Calculated properties

tetragonal BiKO6Ti2 (P4/mmm)
functional: optB88-vdW
remark: doubtful: it includes the strain energy of another functional's geometry
heat of formation: -2.71 eV/atom

orthorhombic GeHfO8Ta2 (Pmm2)
functional: rVV10
heat of formation: -2.68 eV/atom

YPd3B (Pm-3m)
functional: LDA
heat of formation: -0.64 eV/atom

Ta2Nb2ZrMoN6 (P-6)
functional: r²SCAN
heat of formation: -1.32 eV/atom

tetragonal Ga5NSb4 (I-4)
functional: PBE
remark: doubtful: it includes the strain energy of another functional's geometry
heat of formation: -0.08 eV/atom

rhombohedral Cr6O12W (R-3)
functional: PBE+U
heat of formation: -1.91 eV/atom

rhombohedral PbTe5Zn4 (R3m)
functional: AM05
remark: doubtful: it includes the strain energy of another functional's geometry
heat of formation: -0.33 eV/atom

SnSiGe2 (Cm)
functional: revPBE
remark: doubtful: it includes the strain energy of another functional's geometry
heat of formation: 0.09 eV/atom

Ta2W3MoN6 (P3m1)
functional: PET-OMat-S (machine-learned potential)
heat of formation: -0.35 eV/atom

TaSnSe4 (P-3m1)
functional: PBE+D3(BJ)
heat of formation: -0.43 eV/atom

tetragonal Ge2NiPd2Si (P-4m2)
functional: PBEsol
heat of formation: -0.37 eV/atom

monoclinic AlB2N2P (Cm)
functional: LDA
heat of formation: -0.68 eV/atom

monoclinic Nb2W3 (C2/m)
functional: MACE-MPA-0 (machine-learned potential)
heat of formation: -0.05 eV/atom

orthorhombic HfN4NbZr2 (Cmmm)
functional: r²SCAN
remark: doubtful: it includes the strain energy of another functional's geometry
heat of formation: -1.79 eV/atom

monoclinic MoReS4 (Cm)
functional: rev-vdW-DF2
heat of formation: -0.73 eV/atom

cubic boron monoarsenide (F-43m)
functional: r²SCAN
heat of formation: -0.11 eV/atom

cubic AgAuHg2 (Fm-3m)
functional: r²SCAN
remark: doubtful: it includes the strain energy of another functional's geometry
heat of formation: 0.05 eV/atom

In2GaAlN4 (P3m1)
functional: PBE+D3(BJ)
remark: doubtful: it includes the strain energy of another functional's geometry
heat of formation: -0.41 eV/atom

trigonal C4Mo3Ta3 (P3m1)
functional: PBE
heat of formation: -0.31 eV/atom

orthorhombic SrZrO3 (strontium zirconium trioxide) (Amm2)
functional: PW91
remark: doubtful: it includes the strain energy of another functional's geometry
heat of formation: -3.28 eV/atom
expt.: SrZrO3 (Pnma): formation enthalpy = -1767.3 kJ/mol (298 K)

orthorhombic B2GaInN4 (Amm2)
functional: MACE-MPA-0 (machine-learned potential)
heat of formation: -0.23 eV/atom

hexagonal CInScV (P-6m2)
functional: PET-OMat-S (machine-learned potential)
heat of formation: -0.46 eV/atom

monoclinic AgP2Se6Ta (C2)
functional: PBE+D3(BJ)
heat of formation: -0.17 eV/atom

monoclinic Al5As7Ga2 (C2), C2 order with 43% unlike pairs
functional: PBE
remark: doubtful: it includes the strain energy of another functional's geometry
heat of formation: -0.46 eV/atom